Simulation summary

formula	case	theory	density of states within about 0.2 eV of the Fermi level [states/eV per atom]
Ag	(001) film, approximately 12 Å thick, with Au on the outermost Ag sites	PBE	0.255
(001) B33 ZrNi surface	8.1 Å thick film	PW91	0.931
(100) C54 TiSi₂ surface	7.2 Å thick film	PBE	0.644
1T-TaSe₂	sheet, 4 monolayers	LDA	0.510